Computed values

Calculations on a neutral Ti vacancy (site 1 of 3) in Cu3CoTi4 (I4mm) (32-atom cell, chemical potentials of the pure elements) with r2SCAN+rVV10 yield a formation energy of 3.6 eV. With PET-OMat-S (machine-learned potential), we obtain for a Si dopant on a Sb site (next to 3 Al, 1 In and 2 Sb) in AlIn2Sb3 (P1) (site fraction 1/18) a substitution energy of 0.7 eV. Calculations on a Bi dopant on a S site in SnTaSSe3 (P3m1) (site fraction 1/4) with LDA yield a density of states within about 0.4 eV of the Fermi level of 0.349 states/eV per atom. Calculations on a neutral interstitial C atom in PdTe2 (Pnma) (24-site supercell) with HSE06 yield a density of states within about 0.4 eV of the Fermi level of 0.327 states/eV per atom. With PBEsol, we obtain for a neutral Ge vacancy (next to 4 Nb, 1 Sc and 4 Y) in Nb2ScYGe2 (P4mm) (24-atom cell, chemical potentials of the pure elements) a formation energy of 3.7 eV. Calculations on Ba2Ir2S3O (Pm) with PBEsol yield a density of states within about 0.4 eV of the Fermi level of 0.414 states/eV per atom and a highest zone-centre vibration of the computed cell of 514.6 cm⁻¹. With HSE06, we obtain for a Ba dopant on a Rb site in ZrCdRbF7 (Cmcm) (site fraction 1/4) a computed widest gap near the Fermi level of 6.811 eV and a computed gap between filled and empty levels of 0.000 eV. With PBEsol, we obtain for a neutral Nb vacancy in NbMo2TiC4 (P-1) (32-atom cell, chemical potentials of the pure elements) a formation energy of 4.7 eV. Calculations on La6C2BiSb (Fm-3m) with r²SCAN yield a bulk modulus of 66 GPa. Calculations on a Ge dopant on a Te site (3-fold site) in SnSb2Te4 (R-3m) (site fraction 1/16) with r2SCAN+rVV10 yield a lattice constant a of 4.289 Å, a lattice constant c of 41.46 Å, a mean distance from the doped site to its 3 nearest neighbours of 2.792 Å and a change in volume per atom of -3.456 %. With HSE06, we obtain for a Cl dopant on a N site (site 3 of 4) in W3Ta3C2N4 (P3m1) (site fraction 1/16) a substitution energy of 6.6 eV. With r²SCAN, we obtain for a neutral F vacancy in CaRhAsF (P4/nmm) (32-atom cell) a density of states within about 0.4 eV of the Fermi level of 0.450 states/eV per atom. Calculations on CuCeOTe (P4/nmm) with HSE06 yield a largest spin moment on one atom of 0.964 μB. Calculations on a neutral O vacancy in NaCd2GaO4 (I-42m) (40-atom cell, from the pure elements) with SevenNet-l3i5 (machine-learned potential) yield a formation energy of 3.5 eV. Calculations on the (11-20) surface plane of B2PSb (R3m) (5.2 Å thick film) with LAK yield a work function of 5.3 eV. With PBEsol, we obtain for the (110) surface plane of RhMnTe (F-43m) (6.4 Å thick film) a magnetic moment of 1.3 μB/atom.